[RPBE//rev-vdW-DF2] SiHCH2CHCH2 adsorbed on Si-terminated PtSi(011) (axes b < a < c) (remark: the same calculation in rev-vdW-DF2 missed its lab check): reaction energy to form it from the gases CH4, SiH4 and H2 = 2.45 eV
[rev-vdW-DF2] RuO(acac) on Ru(10-15), acac: acetylacetonate (remark: this method missed its lab check): formation energy (reference phases: Ru(s), CH4(g), H2O(g), H2(g)) = 2.99 eV
[optB88-vdW//rev-vdW-DF2] CH2* on Rh(111) (remark: the same calculation in rev-vdW-DF2 missed its lab check): ΔE_form (ref. CH4(g) and H2(g)) = 0.75 eV
[HISS] V_O defect in the interface region of a-Al2O3 on a-InGa3Zn2O8, 3.1 Å into the amorphous Al2O3 from interface 2, at a site bonded to 3 Al, Fermi level at the VBM of amorphous InGa3Zn2O8, against O2 molecules (remark: one site in one model; not checked against measurements): formation energy of the +1 charge state = 1.92 eV, formation energy of the 0 charge state = 6.19 eV
[HISS] interstitial hydrogen near the 4H-SiC(0001)/Al2O3 interface, 2.0 Å into the amorphous Al2O3 from interface 1, the Si face, (0001), of 4H-SiC against Al2O3, bonded to 1 O at charge +1, bonded to 2 Al at charge -1, Fermi level at the VBM of 4H-SiC, against H2 molecules (remark: one site in one model; not checked against measurements): formation energy of the +1 charge state = -1.72 eV, formation energy of the -1 charge state = 3.76 eV
[r2SCAN] interstitial O in amorphous In-Ga oxide (In:Ga = 2:1), at a site where it rests at charge 0 as a peroxide ion, with O bonded to In at 2.10 Å, In at 2.12 Å, and O bonded to In at 2.27 Å, In at 2.33 Å, Fermi level at the conduction band minimum, against ½O2 (remark: a learned potential made the glass; not checked against measurements, and a related check on crystals missed; a single hole may be bound too weakly; one site in one model): energy required to form the defect in charge state -1 = 0.68 eV
[HSE06] fluorine incorporated in place of oxygen in an amorphous In-Zn-O network (In-to-Zn ratio of 5 to 1), at an O site originally bonded to Zn at 2.04 Å, In at 2.27 Å, In at 2.32 Å, In at 2.43 Å, In at 2.53 Å, Fermi level at the conduction band minimum, against ½F2 and ½O2 (remark: a learned potential made the glass; not checked against measurements; one site in one model): energy required to form the defect in charge state +1 = -1.77 eV, energy required to form the defect in charge state -1 = 0.57 eV
[HSE06] H_i in a-Ga-Zn-O (Ga:Zn = 1:2), mean over 6 sites with 1 Ga + 1 Zn around the site, Fermi level at the conduction band minimum, against ½H2 (remark: a learned potential made the glass; not checked against measurements): formation energy in charge state -1 (hydride configurations only for charge -1) = 0.58 eV
[HISS] an O vacancy in amorphous In-Ga oxide (In:Ga = 1:2), mean over sites, Fermi level at the conduction band minimum, against ½O2 (remark: a learned potential made the glass; not checked against measurements): energy required to form the defect in charge state +2 = 4.87 eV
[RPBE//rev-vdW-DF2] Nb(CH3NCH2) adsorbed on Si-terminated NbSi2(10-12) (remark: the same calculation in rev-vdW-DF2 missed its lab check): formation energy (reference phases: Nb(s), CH4(g), NH3(g), H2(g)) = 1.94 eV
[r2SCAN] one Cl atom replacing one O atom in amorphous In-Ga-Zn oxide (In:Ga:Zn atomic ratio 2:2:1), at an O site originally bonded to Ga at 1.83 Å, Ga at 1.87 Å, In at 2.19 Å, Fermi level at the conduction band minimum, against ½Cl2 and ½O2 (remark: a learned potential made the glass; not checked against measurements; one site in one model): energy required to form the defect in charge state +1 = 2.63 eV
[rev-vdW-DF2] CH on CsCl-type RuSi(110) terminated by both Ru and Si (remark: this method missed its lab check): ΔE_form (ref. CH4(g) and H2(g)) = 1.54 eV
[rev-vdW-DF2] IrCl(CO)* on Ir(111) (remark: this method missed its lab check): formation energy relative to Ir(s), CH4(g), H2O(g), HCl(g) and H2(g) = 0.87 eV
[optB88-vdW//rev-vdW-DF2] CF3C(O)CC(CF3)O adsorbed on Al-terminated θ-CuAl2(001) (remark: the same calculation in rev-vdW-DF2 missed its lab check): E_f (vs. H2O(g), CH4(g), HF(g), H2(g)) = 6.71 eV
[DD-PBE0] interstitial O in amorphous Ga-Zn oxide (Ga:Zn = 1:1), at a site where it rests at charge 0 as a peroxide ion, with O bonded to Ga at 1.88 Å, Zn at 1.99 Å, and O bonded to Zn at 1.98 Å, Zn at 1.98 Å, Fermi level at the conduction band minimum, against ½O2 (remark: a learned potential made the glass; not checked against measurements, and a related check on crystals missed; a single hole may be bound too weakly; one site in one model): energy required to form the defect in charge state -1 = -0.19 eV
[rev-vdW-DF2] atomic H coadsorbed with a pre-existing Cl adlayer (8.1 atoms nm⁻²) on Si-terminated CoSi2(111), 1.12 nm² cell (remark: this method missed its lab check on clean surfaces; the surface itself rearranges): E_form (ref. H2(g)) = -0.19 eV, coverage-induced change in adsorption energy from the clean surface (positive if weaker) = 0.17 eV
[HISS] oxygen interstitial (O_i) in a-InGaZnO4 quenched at a rate of 270 K/ps, at a site where it rests at charge 0 as a peroxide ion, with O bonded to Ga at 1.95 Å, Zn at 2.02 Å, and O bonded to Zn at 1.95 Å, In at 2.15 Å, Fermi level at the conduction band minimum, against ½O2 (remark: a learned potential made the glass; not checked against measurements, and a related check on crystals missed; a single hole may be bound too weakly; one site in one model): energy required to form the defect in charge state -1 = -0.50 eV
[r2SCAN+rVV10//rev-vdW-DF2] Mo(N(CH3)2)4(NH3) adsorbed on Mo/N-terminated β-Mo2N(001) (remark: the same calculation in rev-vdW-DF2 missed its lab check; may include the slab's own magnetism; some starts fell apart, so it may be short-lived): formation energy (reference phases: Mo(s), CH4(g), NH3(g), H2(g)) = 4.93 eV
[rev-vdW-DF2] BCl2 adsorbed on Mo(110) (remark: this method missed its lab check; some starts fell apart, so it may be short-lived): reaction energy to form it from the gases HCl, BH3 and H2 = -3.41 eV
[DD-PBE0] one N atom replacing one O atom in amorphous In-Ga-Zn oxide (In:Ga:Zn atomic ratio 5:1:6), at an O site originally bonded to Ga at 1.82 Å, In at 2.15 Å, In at 2.16 Å, Fermi level at the conduction band minimum, against ½N2 and ½O2 (remark: a learned potential made the glass; not checked against measurements, and a related check on crystals missed; a single hole may be bound too weakly; one site in one model; may include the glass's own relaxation): energy required to form the defect in charge state 0 = 4.45 eV
[r2SCAN+rVV10//rev-vdW-DF2] adsorbed Ta(C2H5)Cl4 on Al-terminated Al3Ta(110) (remark: the same calculation in rev-vdW-DF2 missed its lab check): formation energy (reference phases: Ta(s), CH4(g), HCl(g), H2(g)) = -4.01 eV
[HSE06 (relaxed in HSE06)] one F atom replacing one O atom in a-In2O3, mean over sites, Fermi level at the conduction band minimum, against ½F2 and ½O2 (remark: a learned potential made the glass; not checked against measurements; the sites that gave a value needn't be typical; some sites trap no further electrons; some of its traps are shallow in r2SCAN, and may ionise in a larger cell): energy required to form the defect in charge state -1 = 0.89 eV
[r2SCAN] interstitial O in amorphous Ga2O3, mean over sites, Fermi level at the conduction band minimum, against ½O2 (remark: a learned potential made the glass; not checked against measurements, and a related check on crystals missed): energy required to form the defect in charge state 0 = 0.91 eV, energy required to form the defect in charge state -2 = -1.93 eV
[HISS] one F atom replacing one O atom in amorphous In-Ga-Zn oxide (In:Ga:Zn atomic ratio 1:3:6), at an O site originally bonded to Ga at 1.82 Å, Ga at 1.90 Å, Zn at 2.02 Å, Fermi level at the conduction band minimum, against ½F2 and ½O2 (remark: a learned potential made the glass; not checked against measurements; one site in one model; a lower form of another sort isn't counted): energy required to form the defect in charge state -1 = -0.04 eV